Simulation summary

formula, symmetry, case, theory, remark, configurational energy relative to the ordered P3m1 structure containing 0% unlike pairs [meV atom⁻¹]
Ga4TeSe2S, P3m1, "P3m1 configuration, 25% heteroatomic pairs", DFT (LDA), doubtful: it includes the strain energy of another functional's geometry, 0.922
TiSnSe4, P3m1, "P3m1 configuration, 50% heteroatomic pairs", DFT-PBEsol, doubtful: it includes the strain energy of another functional's geometry, 18.72